First-principles data

- Al3RhLa3Ge2 (10-10) surface (P-62m), 18.7 Å thick: DFT-PBEsol surface energy 1.10 J/m²
- GeSiC (100) surface (I4_1md), 10.0 Å thick: DFT-r2SCAN surface energy 1.24 J/m²